Simulation summary

DFT (PBEsol) gives NbPtAu [Cmcm] a calculated band gap of 0.00 eV.
hybrid DFT (HSE06) predicts that AgK2Rb3Sb2(11-20) surface [R-3m, No. 166] (film 9.1 angstroms in thickness) has an electron affinity of 2.42 eV.
TASK gives Fe substituting for Co in Ti2MnRh2CoAl2 [P-4m2] (1 in 4) (remark: doubtful: the average over energy may be far from the value at the Fermi level itself, and can even change the other way) a density of states within about 0.4 eV of the Fermi level of 0.609 states/eV per atom.
r2SCAN+D3(BJ)-ATM predicts that CuPd5Sn2 [Pbam, No. 55] has a density of states within about 0.4 eV of the Fermi level of 0.351 states/eV per atom.
hybrid DFT (HSE06) gives Al3La2Zn2 [Cmcm, No. 63] a bulk modulus of 65 GPa.
DFT (PBEsol) predicts that Cd4Hg4S7Te [P1, No. 1] has an energy of mixing from CdHgS2 and CdHgTe2 in the I-42d structure of 13.83 meV/atom.
DFT-LDA gives a Zr atom occupying an Al lattice site (site 1 of 2) in D022 Al3Ti [I4/mmm, No. 139] (1 out of 27) (remark: doubtful: it includes the strain energy of another functional's geometry) a substitution energy of 0.47 eV.
DFT (r2SCAN) gives a Bi atom occupying a Nb lattice site (site 5 of 5) in CCrN5Nb5 [Pm, No. 6] (1 out of 10) (remark: not the ground state) a lattice constant a of 4.439 Å, a lattice constant b of 4.442 Å, a lattice constant c of 7.125 Å, a mean distance from the doped site to its 6 nearest neighbours of 2.367 Å and a change in volume per atom of 4.619 %.
r2SCAN+D3(BJ) gives Ca3Zn8In3 [C2/m] a density of states within about 0.4 eV of the Fermi level of 0.345 states/eV per atom.
hybrid DFT (HSE06) gives BiInS3(001) surface [Pnma, No. 62] (film 6.5 angstroms in thickness) an ionization energy of 6.47 eV.
DFT (r2SCAN) predicts that a Hf atom occupying an Y lattice site (site 2 of 3) in LaN6Y5 [C2/m, No. 12] (1 out of 20) has a substitution energy of -0.32 eV.
N12-SX predicts that GaPRb(010) surface [C2/m, No. 12] (film 5.9 angstroms in thickness) has a calculated band gap of 0.74 eV.
DFT (r2SCAN) gives a Ga atom occupying a Zn lattice site in IrNbZn [P-62m, No. 189] (1 out of 9) a lattice constant a of 7.401 Å, a lattice constant c of 2.896 Å, a mean distance from the doped site to its 12 nearest neighbours of 2.806 Å and a change in volume per atom of 0.186 %.
hybrid DFT (HSE06) predicts that Br3CsPb [Cmcm, No. 63] has a calculated band gap of 3.63 eV.
HSE06@PBE gives a 2D form of Ga2SSe [R3m, No. 160] (4-layer) a calculated band gap of 1.98 eV.
hybrid DFT (HSE06) gives Al2O7V2(001) surface [C2/c, No. 15] (film 14.5 angstroms in thickness) a largest spin moment on one atom of 0.865 μB.
AM05 gives MgN4Nb2Sc [P2/m, No. 10] a density of states within about 0.4 eV of the Fermi level of 0.349 states/eV per atom.
DFT (r2SCAN) gives CNNb2Ta2 [P3m1, No. 156] a density of states within about 0.2 eV of the Fermi level of 0.381 states/eV per atom.
DFT (PBEsol) predicts that the (100) surface of Ir3Rh [I4/mmm] (5.7 Å film) (remark: doubtful) has a density of states within about 0.2 eV of the Fermi level of 1.300 states/eV per atom.
DFT-LDA gives B substituting for N (site 3 of 5) in Ti4Mo4C3N5 [P3m1] (20% B) a density of states within about 0.4 eV of the Fermi level of 0.595 states/eV per atom.
DFT (PBEsol) predicts that an As atom occupying a Si lattice site in modified spinel O4SiZn2 (1 out of 4) has a lattice constant a of 5.758 Å, a lattice constant b of 11.86 Å, a lattice constant c of 8.387 Å, a mean distance from the doped site to its 4 nearest neighbours of 1.865 Å and a change in volume per atom of 2.918 %.
SOGGA predicts that Ga3GdPd2 [P6/mmm, No. 191] has a volume of 17.0 Å³ per atom.
hybrid DFT (HSE06) predicts that Ca9In4(101) surface [I4/m, No. 87] (film 4.9 angstroms in thickness) (remark: doubtful: it includes the strain energy of another functional's geometry) has a surface energy of 0.54 J/m².
PET-OMat-S (machine-learned potential) predicts that Sc substituting for Ti in TiRuPtAl [P4mm] (1 in 8) has a substitution energy of -0.19 eV.